Calculated properties

[DFT-r2SCAN] tetragonal Ru₂HfIn [P4/mmm, tetragonal]: ρλ product along the least favorable axis = 14.6 ×10⁻¹⁶ Ω m²
[r²SCAN+rVV10] Pb2SbBr [R-3m]: mean Bader basin volume V_Bader of Pb = 29.3 Å³, mean Bader basin volume V_Bader of Sb = 37.8 Å³, mean Bader basin volume V_Bader of Br = 35.9 Å³
[DFT-r2SCAN] tetragonal BaMg₁₁ [I4₁/amd, tetragonal]: Fermi-level DOS projected onto Ba 5d orbitals (per eV per Ba atom) = 0.84
[DFT-r2SCAN] wolframite indium tantalate: C44 = 79.5 GPa, C55 = 97.5 GPa, C66 = 75.1 GPa, C15 = 3.6 GPa, C25 = -7.5 GPa, C35 = 20.3 GPa
[DFT-r2SCAN] Ba3PdAg [Cmcm]: hyperbolic bandwidth = 0.00 eV, ⟨ε2^inter⟩ (800–2500 nm) = 25
[DFT-r2SCAN] Ag2Au9Zn [P4/mmm]: Im ε_inter at ħω = 3 eV = 8.1, Im ε_inter at ħω = 5 eV = 4.4
[DFT-r2SCAN] tetragonal SrCa₂MgRh [P4/mmm, tetragonal]: Fermi-level DOS projected onto Sr 4d orbitals (per eV per Sr atom) = 0.92, Fermi-level DOS projected onto Ca 3d orbitals (per eV per Ca atom) = 0.42, Fermi-level DOS projected onto Rh 4d orbitals (per eV per Rh atom) = 0.26
[DFT-r2SCAN] tetragonal Mg₄ZnIn₄ [I4/mmm, tetragonal]: ρλ product along the least favorable axis = 11.0 ×10⁻¹⁶ Ω m²
[r²SCAN+U] monoclinic K₃BaCe₂O₆ [C2/m, monoclinic]: barium electric field gradient (Vzz) = 20.1 ×10²¹ V/m², EFG asymmetry parameter η at the Ba site = 0.03, Ba quadrupolar coupling magnitude = 114 MHz, Ba NQR frequency ν_NQR (highest line) = 57.2 MHz
[r²SCAN+rVV10] monoclinic Pr₃OsI₃ [P2₁/m, monoclinic]: ratio of bulk to shear moduli (K/G) = 1.69, longitudinal wave speed cL = 2.73 km s⁻¹, transverse elastic wave velocity vt = 1.57 km s⁻¹, mean sound speed = 1.74 km s⁻¹, Debye temperature TD = 158 K, lower limit of lattice thermal conductivity = 0.30 W/(m·K)
[DFT-r2SCAN] tetragonal MoIrZn₂ [P4mm, tetragonal]: plasma frequency = 4.72 eV, vF,rms = 5.83 ×10⁵ m/s, product of resistivity and mean free path = 13.6 ×10⁻¹⁶ Ω m², smallest intraband plasma frequency = 4.22 eV, max. plasma freq. = 4.95 eV, ρλ along the most favorable axis = 12.2 ×10⁻¹⁶ Ω m²
[r²SCAN+rVV10] NaTlBaCl6 [P312]: electron effective mass = 1.00 m_e